{"formula": "V_O with 2 H added near the interface of Al2O3 on Ga-terminated GaAs(001)", "case": "0.1 Å into the amorphous Al2O3 from interface 1, the upper cation-terminated (001) face of GaAs against Al2O3", "xc": "TASK", "remark": "one site in one model; shallow levels aren't counted; includes a wider rearrangement of the stack", "stable charge state at the VBM of GaAs [e]": 2, "stable charge q at the GaAs conduction-band edge Fermi level position [e]": -2}
{"formula": "α-cristobalite SiO2(101) with 4.9 single silanols per nm²", "case": "band of the symmetric Mo-Cl stretch of Cl bonded to Mo (one mode per cell) at the reacting site after the step O-H* + MoCl5 → O-MoCl4* + HCl, 1.6 nm² cell", "xc": "PBEsol", "remark": "such values missed their lab check in r2SCAN+rVV10; the product may have lower forms; less sure, as it couples to atoms that were held", "wave number (harmonic) [cm⁻¹]": 403}
{"formula": "zinc-blende InP", "sg": "F-43m", "case": "N on P's site next to a vacancy of In, charge -2, spin 1/2, about Cs symmetry, nucleus: In with 4 P at 2.55 to 2.58 Å, 2.56 Å from the atom with the most spin, mean of 2 alike", "xc": "HSE06", "net spin within the atom's Voronoi cell [electrons]": 0.005, "local s-channel spin population (PAW-sphere projection) [electrons]": -0.004, "site-projected net spin of p character (PAW sphere) [electrons]": -0.004, "integrated d spin density inside the atomic PAW sphere [electrons]": 0.009}
{"formula": "bare (0001) β-Si3N4", "case": "N atom (in C6H18N3Si; bonded to 2 C and Si, and to Si of the surface; N-C 1.49 to 1.50 Å, N-Si 2.02 Å, N-surface Si 1.81 Å) of reacted SiH(NMe2)3 (split into C6H18N3Si (on N and Si) and H (on N)), adsorbed at a surface density of 0.67 × 10¹⁴ per cm²", "xc": "HSE06 ΔSCF on r2SCAN+rVV10 geometries", "remark": "its lab check passed, but had no case like this; the surface is metastable, as it has a lower form; other products may be lower", "binding energy E_b of the nitrogen 1s level with respect to the vacuum level of the surface without adsorbates (calibrated to one measured line) [eV]": 405.64, "XPS chemical shift of N 1s from the substrate component [eV]": 2.99}
{"formula": "Pt(OH)F5···H2O precursor complex on the gas-phase protolysis pathway to Pt(OH)2F4 + HF", "case": "spin multiplicity 3", "xc": "ωB97X-D3(BJ)", "r_H–F (bond formed during the reaction) [angstrom]": 1.40, "bond order (Mayer) of the H–F bond formed on going from reactants to products": 0.23}
{"formula": "cubic diamond (C)", "case": "substitutional Co, charge -1, spin 1, about C3v symmetry, nucleus: Co with 4 C at 1.76 Å, part of the defect and with the most spin", "xc": "r2SCAN on HSE06 geometries", "remark": "transition-metal guests' couplings missed their lab check; the orbital term is left out, and may be large; in a test radical the isotropic part was over 25% off the all-electron value", "isotropic hyperfine coupling constant of ⁵⁹Co [MHz]": -28.9, "b(⁵⁹Co) (defined by A_∥ = a + 2b) [MHz]": -102}
{"formula": "a-Ga-Zn-O (cation ratio Ga:Zn = 5:1)", "case": "O atom (bonded to 3 Ga; 2.95 Å from the defect) at an O vacancy holding one H (charge +1; as H on metal; the missing O was bonded to 3 Ga; nearest metals Ga at 1.7 Å, Ga at 1.8 Å, Ga at 2.6 Å, Ga at 3.3 Å and Ga at 3.4 Å)", "xc": "LAK on r2SCAN geometries", "remark": "such values missed their lab check; a learned potential made the glass; includes a lasting rearrangement of the glass", "electric quadrupole coupling constant C_Q of the O-17 nucleus [MHz]": 5.69}
{"formula": "In2O3 in the amorphous phase", "case": "8 non-hydroxyl O atoms (those within 4 Å of the defect) at interstitial H (charge -1; as a hydroxyl; nearest metals In at 2.5 Å, In at 2.6 Å, In at 2.8 Å, In at 2.9 Å and In at 3.0 Å)", "xc": "r²SCAN", "remark": "not checked against measurements; a learned potential made the glass; it may ionize in a larger cell; metals trap two of the electrons, and in HSE06 such forms are almost never as stable as charge +1; includes a lasting rearrangement of the glass; without the cell's charged background, about 0.2 eV higher per unit of positive charge", "mean O 1s binding energy shift in the initial-state approximation, relative to the same atoms without the defect [eV]": -0.02}
{"formula": "SiMe3(NMe2) adsorbed on hydroxylated α-Al2O3(1-102), with 4.1 terminal OH and 4.1 bridging OH per nm²", "case": "associative (non-dissociative) adsorption at 0.82 nm⁻²", "xc": "ωB97M-V//r2SCAN+rVV10", "remark": "not checked against measurements", "adsorption energy (negative if bound) [eV]": -0.80}
{"formula": "outward diffusion of H at the Si-terminated ZrSi2(021) surface", "case": "axes c < a < b, 1.6 H atoms/nm², from its most stable site up to 2.58 Å deep to that on the surface, no tunneling", "xc": "RPBE + harmonic transition-state theory on rescaled rev-vdW-DF2 geometries and vibrations", "remark": "not checked against measurements; almost no barrier, so only a formal rate", "log₁₀(k/s⁻¹) at 200 °C": 12.9, "log₁₀(k/s⁻¹) at 300 °C": 12.9, "log₁₀(k/s⁻¹) at 400 °C": 12.9}
{"formula": "ordered Hf0.5Zr0.5O2", "sg": "Pc", "case": "S atom occupying an O lattice site, O site, CN = 2 Hf + 1 Zr, ⟨d⟩ = 2.11 Å, M = 0 μB (q = +2) and 1 μB (q = +1), metastable geometry for q = +1", "xc": "HISS", "remark": "a lower electronic state was found; one charge is never the lowest (negative U); the carrier changes its orbital on the way; one vibration describes it poorly; such barriers missed their lab check, and real ones can be far lower", "electron capture barrier from Marcus theory (initial charge state +2) [eV]": 0.01}
{"formula": "amorphous HfO2 surface with an OH density of 6.7 nm⁻²", "case": "etch step *Hf + *OH + HCl(g) → *Hf-Cl + H2O(g) (HCl turning OH into H2O), 1.19 nm² supercell", "xc": "RPBE//r2SCAN+rVV10", "remark": "not checked against measurements; a better way to the gas may need less; one patch of a glass that a learned potential made", "E_des(product) [eV]": 0.32}
{"formula": "baddeleyite (ZrO2)", "case": "Mo atom occupying a Zr lattice site, charge +1, spin 1/2, about C1 symmetry, nucleus: Zr with 7 O at 2.05 to 2.27 Å, 3.43 Å from the atom with the most spin", "xc": "HSE06", "net spin within the atom's Voronoi cell [electrons]": 0.006, "local s-channel spin population (PAW-sphere projection) [electrons]": 0.003, "site-projected net spin of p character (PAW sphere) [electrons]": 0.001, "integrated d spin density inside the atomic PAW sphere [electrons]": 0.003}
{"formula": "vacancy-compensated Y-doped Pca2₁ HfO2 (Y on 12.5% of cation sites, vacancies on 3.12% of O sites) with the dopants filling adjacent cation planes normal to b in turn", "case": "stress: 0, cell: Hf28Y4O62, polarization reversal path: lowest found without constraints, formula units switched: 32", "xc": "r2SCAN+rVV10", "remark": "not checked against measurements", "polarization reversal barrier [meV per formula unit]": 46.6}
{"formula": "amorphous InGaZnO4 with 6.9 OH per nm²", "case": "band of the Ga-O stretch of O bonded to Ga and W (one mode per cell) at the reacting site before the step O-WF5* + H2O → O-WF4(OH)* + HF (earlier: WF6 binds at O-H and loses F as HF), 1.2 nm² cell", "xc": "PBEsol", "remark": "such values missed their lab check in r2SCAN+rVV10; one small patch, and a learned potential made the glass; less sure, as it couples to atoms that were held", "wave number (harmonic) [cm⁻¹]": 448}
{"formula": "amorphous oxide with a metal composition of In:Ga:Zn = 2:1:3", "case": "In atom (bonded to 6 O; 3.75 Å from the defect) at an O vacancy holding one H (charge -1; as H on metal; the missing O was bonded to 2 In and 2 Zn; nearest metals In at 2.2 Å, In at 2.3 Å, Zn at 2.4 Å, Ga at 2.9 Å and Zn at 3.0 Å)", "xc": "HSE06 on r2SCAN geometries", "remark": "such values missed their lab check, which had only other elements; a learned potential made the glass; it may ionize in a larger cell; metals trap two of the electrons, and in HSE06 such forms are almost never as stable as charge +1; the sign means little, as η is near 1", "C_Q (e²qQ/h) of ¹¹⁵In [MHz]": -222}